PET-MAD-S 1.6 (machine-learned potential) predicts that Cs₂Rb₄Au₆SbAs₃ (space group Pm) has a bulk modulus of 21 GPa.
EAM (force field) gives CuAg₄Au₃Al intermetallic (space group Cm) a bulk modulus of 134 GPa.
r2SCAN predicts that Au₄Sn intermetallic (space group I4/m) has a bulk modulus of 124 GPa.
PBEsol predicts that Co₂MgAl intermetallic (space group I4/mmm) has a bulk modulus of 149 GPa.
PET-MAD-S 1.6 (machine-learned potential) predicts that Mo₂Rh₁₂SnGe (molybdenum rhodium tin germanide) (space group I4/mmm) has a bulk modulus of 226 GPa.
PET-OMat-S (machine-learned potential) predicts that FeCo4Pt5 (space group Pmmm) has a bulk modulus of 155 GPa.
PET-OMat-S (machine-learned potential) gives Cd₃Zn₂S₃Te₂ (space group Cm) a bulk modulus of 48 GPa.
EAM (force field) predicts that Co₆Pd intermetallic (space group P3̄m1) has a bulk modulus of 182 GPa.
MACE-MPA-0 (machine-learned potential) predicts that NaAg₂Bi₃ZrS₈ (space group C2/m) has a bulk modulus of 44 GPa.
r2SCAN gives BaSrY2O5 (space group Cm) a bulk modulus of 111 GPa.
SevenNet-0 (machine-learned potential) predicts that Ba₅SrS₄O₂ (space group C2/m) has a bulk modulus of 49 GPa.
PBEsol gives Hf3Ti2In3 (space group P63/mcm) a bulk modulus of 115 GPa.
PBEsol gives Ag₂AuGaF₆ (silver gold gallium fluoride) (space group C2/m) a bulk modulus of 56 GPa.
r2SCAN gives CaHfN2 (space group R-3m) a bulk modulus of 185 GPa.
PET-MAD-S 1.6 (machine-learned potential) gives La₈As₄SbP₃ (space group I4/mmm) a bulk modulus of 60 GPa.
EAM (force field) predicts that Co₂Pt₃Ni intermetallic (space group P3̄m1) has a bulk modulus of 223 GPa.
PET-OMAD-S (machine-learned potential) predicts that SrCaYAgSe4 (space group P2/m) has a bulk modulus of 54 GPa.
PBEsol predicts that CaNiAl intermetallic (space group Pbcm) has a bulk modulus of 67 GPa.
PBEsol gives AuAgSn₂ intermetallic (space group P2₁/m) a bulk modulus of 83 GPa.
PBEsol gives LaScNi₂Sn₂ intermetallic (space group P3̄m1) a bulk modulus of 96 GPa.
PET-OMat-S (machine-learned potential) gives TaNb₂W₂Mo intermetallic (space group Cmmm) a bulk modulus of 226 GPa.
PET-MAD-S 1.6 (machine-learned potential) gives Sc2Pt5Ge (space group Pbam) a bulk modulus of 161 GPa.
PBEsol predicts that MgCd₃SeTe₃ (space group Pm) has a bulk modulus of 42 GPa.
PBEsol predicts that Ta₃Nb₂VC₆ (tantalum niobium vanadium carbide) (space group C2/m) has a bulk modulus of 328 GPa.
PBEsol gives MoNi₂Si₃ (molybdenum nickel silicide) (space group R3m) a bulk modulus of 183 GPa.
PET-OMat-S (machine-learned potential) gives LaPu₂B₆C₃ (space group R3̄m) (remark: not the ground state) a bulk modulus of 136 GPa.
rVV10 predicts that Ni5AlSe2 (space group I4/mmm) has a bulk modulus of 61 GPa.
MACE-MPA-0 (machine-learned potential) predicts that Rh₆CoPt₂ intermetallic (space group C2/m) has a bulk modulus of 266 GPa.
PET-OMat-S (machine-learned potential) predicts that TaNb₃Au₈ intermetallic (space group Immm) has a bulk modulus of 182 GPa.
PBEsol predicts that Ti3TaMo8 (space group Immm) has a bulk modulus of 222 GPa.
PBEsol predicts that LaScNiP₂ (lanthanum scandium nickel phosphide) (space group P6₃mc) has a bulk modulus of 115 GPa.
r2SCAN gives MgCd₃Te₂Se₂ (space group Cmm2) a bulk modulus of 45 GPa.